formula & symmetry & method & unit-cell edge length a [Å] & lattice constant c [Å] & ρ [g/cc] & mean nearest-neighbour distance [Å] \\
\hline
tetragonal FeCoNi & I4mm & GGA-PBEsol & 2.451 & 10.63 & 9.020 & 2.450 \\